| compound | symmetry | system | functional | result |
|---|---|---|---|---|
| Hf2B | #187 | - | r²SCAN | theoretical energy band gap 0.00 eV |
| Ti3Fe3N | Fd-3m | - | BEEF-vdW | density ρ 6.25 g/cc; total DOS at the Fermi energy 0.41 per eV per atom |
| tau-MnAl | - | - | r²SCAN | modulus of rigidity (G) 83 GPa; modulus of elasticity 193 GPa |
| AlCr2TiN4 | P4/mmm | - | r²SCAN | site magnetic moment (max.) 2.22 Bohr magnetons; volume magnetization μ_0M 0.00 T; absolute value of the spin polarization at E_F 0.00 %; FM stabilisation energy against the most favourable competing order -20 meV per magnetic atom |
| CaCo4N4 (120) surface | #87 | - | r²SCAN | workfunction 3.78 eV |
| Hf6Ni2B | #189 | nonmagnetic calculation | r²SCAN | density ρ 12.74 g/cc; E_coh 6.22 eV/atom; total DOS at the Fermi energy 0.915 per eV per atom |
| LuFe3 | R-3m | (01-12) surface | r²SCAN | workfunction 3.57 eV |
| MnFeHfN3 | #36 | - | r²SCAN | site magnetic moment (max.) 3.43 Bohr magnetons; volume magnetization μ_0M 0.00 T |